Calculated properties

PW91 run on barium platinum phosphide (BaPtP) (P2_13, No. 198), neutral V_P, 24-atom simulation cell finished: N(E) within ~0.4 eV of EF = 0.406 states/eV per atom